Computed values

Within r2SCAN, LaLuO3 (lanthanum lutetium oxide) (P3m1, no. 156) (+2% equibiaxial strain in (0001), other strain components zero) is found to have a theoretical minimum direct band gap of 4.794 eV. When unstrained LaLuO3 (perovskite, Pnma) is measured, the optical gap is 5.6 eV. HfZrTi2O8 (hafnium zirconium titanium oxide) (C2/m, no. 12) (-0.75% uniaxial strain parallel to [001]) was studied in PBEsol, where its theoretical minimum direct band gap equals 2.102 eV. Zn3SSeTe (P3m1, no. 156) was studied in HSE06, where its theoretical minimum direct band gap equals 1.297 eV. Within PBE, ordered In0.5Al0.5Sb (P-4m2, no. 115) (+2.4% uniaxial strain parallel to [001]) (remark: doubtful: the gap is so narrow that the bands may be crossed or inverted) is found to have a theoretical minimum direct band gap of 0.138 eV. Within WC, Na2La2Ti3O10 (sodium lanthanum titanium oxide) (I4/mmm, no. 139) (at 8 GPa) is found to have a theoretical minimum direct band gap of 2.165 eV. In the lab, Na2La2Ti3O10 (I4/mmm) at ambient pressure shows a band gap of 3.5 eV (powder). Within HSE06, ordered Sc0.5Al0.5N (R-3m, no. 166) is found to have a theoretical minimum direct band gap of 3.956 eV. Within HSE06, Sr2AgO6I (Fm-3m) is found to have a theoretical minimum direct band gap of 0.785 eV. WMoSe3Te (P3m1, no. 156) (at 3 GPa) was studied in HSE06@PBE, where its theoretical minimum direct band gap equals 1.813 eV. niningerite (MgS) was studied in r2SCAN, where its theoretical minimum direct band gap equals 4.447 eV. Within PBEsol, In2AlAs3 (indium aluminum arsenide) (P3m1, no. 156) is found to have a theoretical minimum direct band gap of 0.169 eV. Within HSE06@PBE, GaInO3 (gallium indium oxide) (Cm, no. 8) is found to have a theoretical minimum direct band gap of 2.862 eV. Experimentally, GaInO3 (β-Ga2O3 type, C2/m) has a band gap of 3.3 eV (approximate). Within PBE0@PBE, a sheet of ordered WS1.5Se0.5 (uniaxial ε = +0.5% along the shortest lattice translation) is found to have a theoretical minimum direct band gap of 3.072 eV. Within optB88-vdW, 3R-WS2 (R3m) (+1% biaxial strain in the (10-10) plane) is found to have a theoretical minimum direct band gap of 1.792 eV. As measured, unstrained WS2 (3R, R3m) has a smallest direct gap of 2.06 eV (77 K, A exciton transition energy, exciton binding not added). A sheet of GeSb2Te4 was studied in MS2, where its theoretical minimum direct band gap equals 0.561 eV. Within LAK, BiGaO3 (bismuth gallium oxide) (I4/mcm, no. 140) is found to have a theoretical minimum direct band gap of 2.129 eV. Within LDA, BiTaF8 (bismuth tantalum fluoride) (Cmmm, no. 65) (at 1.5 GPa) is found to have a theoretical minimum direct band gap of 2.989 eV.